a-InGaZnO4 at a low density of 5.53 g/cm³, In atom (neighbours O at 2.07, 2.14, 2.32 and 2.52 Å; H at 1.69 Å; nearest metal Zn at 3.17 Å; 1.69 Å from the defect) at an O vacancy holding two H (charge 0; as two H on metals; the missing O was bonded to 2 In and 2 Zn; nearest metals In at 2.0 Å, Zn at 2.2 Å, In at 2.3 Å, Zn at 2.5 Å and Zn at 3.5 Å) / LAK ΔSCF on r2SCAN geometries (remark: not checked against measurements; a learned potential made the glass) / In 3d core-level binding energy shift relative to the In average in the defect-free film: 0.02 eV
amorphous In2O3, In atom (neighbours O at 2.06, 2.11, 2.14 and 2.17 Å; H at 1.88 Å; nearest metal In at 3.17 Å; 1.88 Å from the defect) at an O vacancy holding two H (charge +2; as one H on metal and a hydroxyl; the missing O was bonded to 4 In; nearest metals In at 2.1 Å, In at 2.5 Å, In at 2.8 Å, In at 2.9 Å and In at 3.5 Å) / r2SCAN ΔSCF (remark: not checked against measurements; a learned potential made the glass; without the cell's charged background, about 0.2 eV higher per unit of positive charge) / In 3d core-level binding energy shift relative to the In average in the defect-free film: 0.33 eV
amorphous In-Ga-Zn oxide (In:Ga:Zn = 5:1:6), In atom (with a share of the trapped electrons; neighbours O at 2.12, 2.14 and 2.25 Å; nearest metal In at 2.98 Å; 2.99 Å from the defect) at an O vacancy holding one H (charge -1; as H on metal; the missing O was bonded to 1 In, 1 Ga and 1 Zn; nearest metals Ga at 1.8 Å, Zn at 2.1 Å, In at 2.7 Å, In at 3.0 Å and Zn at 3.0 Å) / LAK ΔSCF on r2SCAN geometries (remark: not checked against measurements; a learned potential made the glass; it may ionize in a larger cell; metals trap two of the electrons, and in HSE06 such forms are almost never as stable as charge +1; includes a lasting rearrangement of the glass; without the cell's charged background, about 0.2 eV higher per unit of positive charge) / In 3d core-level binding energy shift relative to the In average in the defect-free film: -0.34 eV
indium zinc oxide (amorphous, 1 In per 2 Zn), In atom (with a share of the trapped electrons; neighbours O at 2.14, 2.15 and 2.17 Å; nearest metal Zn at 2.63 Å; 1.3 Å from the defect) at an O vacancy (charge 0; the missing O was bonded to 1 In and 3 Zn; nearest metals In at 1.3 Å, Zn at 1.7 Å, Zn at 2.4 Å, Zn at 2.6 Å and Zn at 3.5 Å) / r2SCAN ΔSCF (remark: not checked against measurements; a learned potential made the glass) / In 3d core-level binding energy shift relative to the In average in the defect-free film: 0.26 eV
amorphous indium gallium zinc oxide with an atomic ratio of In:Ga:Zn = 2:2:1, In atom (with a share of the trapped electrons; neighbours O at 2.06, 2.14, 2.20 and 2.28 Å; nearest metal In at 2.74 Å; 3.97 Å from the defect) at interstitial H (charge -1; as a hydroxyl; nearest metals In at 2.6 Å, Ga at 2.7 Å, In at 2.8 Å, In at 2.9 Å and In at 2.9 Å) / r2SCAN ΔSCF (remark: not checked against measurements; a learned potential made the glass; the structure isn't a minimum in HSE06; metals trap two of the electrons, and in HSE06 such forms are almost never as stable as charge +1; includes a lasting rearrangement of the glass; without the cell's charged background, about 0.2 eV higher per unit of positive charge) / In 3d core-level binding energy shift relative to the In average in the defect-free film: -0.28 eV
amorphous indium gallium zinc oxide with an atomic ratio of In:Ga:Zn = 1:1:2, In atom (with a share of the trapped electrons; neighbours O at 2.14, 2.14 and 2.29 Å; nearest metal Zn at 2.63 Å; 3.89 Å from the defect) at interstitial H (charge -1; as a hydroxyl; nearest metals Zn at 2.3 Å, Zn at 2.4 Å, In at 2.5 Å, Zn at 2.8 Å and Zn at 3.1 Å) / r2SCAN ΔSCF (remark: not checked against measurements; a learned potential made the glass; metals trap two of the electrons, and in HSE06 such forms are almost never as stable as charge +1; without the cell's charged background, about 0.2 eV higher per unit of positive charge) / In 3d core-level binding energy shift relative to the In average in the defect-free film: -0.25 eV
indium zinc oxide (amorphous, 5 In per 1 Zn), In atom (neighbours O at 2.03, 2.15, 2.16, 2.31 and 2.36 Å; H at 1.82 Å; nearest metal Zn at 2.98 Å; 1.82 Å from the defect) at interstitial H (charge -1; as H on metal; nearest metals In at 1.8 Å, In at 2.6 Å, In at 2.7 Å, In at 3.0 Å and In at 3.1 Å) / HSE06 ΔSCF on r2SCAN geometries (remark: not checked against measurements; a learned potential made the glass; usually not the lowest form at this charge; without the cell's charged background, about 0.2 eV higher per unit of positive charge) / In 3d core-level binding energy shift relative to the In average in the defect-free film: -0.60 eV
amorphous indium gallium zinc oxide with an atomic ratio of In:Ga:Zn = 2:1:2, In atom (with a share of the trapped electrons; neighbours O at 2.16, 2.24, 2.24, 2.29 and 2.43 Å; nearest metal Zn at 2.66 Å; 2.57 Å from the defect) at interstitial H (charge -1; as a hydroxyl; nearest metals Zn at 2.5 Å, In at 2.6 Å, Ga at 2.6 Å, Zn at 2.6 Å and Zn at 2.7 Å) / r2SCAN ΔSCF (remark: not checked against measurements; a learned potential made the glass; it may ionize in a larger cell; metals trap two of the electrons, and in HSE06 such forms are almost never as stable as charge +1; without the cell's charged background, about 0.2 eV higher per unit of positive charge) / In 3d core-level binding energy shift relative to the In average in the defect-free film: -0.65 eV